{"formula": "ZrIr2Co", "sg": "P4/mmm", "xc": "r²SCAN", "unit-cell parameter a [Å]": 3.897, "c-axis length [Å]": 3.848, "density [g/cm³]": 15.19, "mean nearest-neighbour (NN) spacing [Å]": 2.738, "shortest Zr–neighbor distance in the first coordination shell [Å]": 2.738, "longest Zr–neighbour distance in the first coordination sphere [Å]": 2.755}
{"formula": "Ti2Br5F", "sg": "Amm2", "xc": "r²SCAN", "remark": "doubtful: it includes the strain energy of another functional's geometry", "E_f [eV atom⁻¹]": -1.87}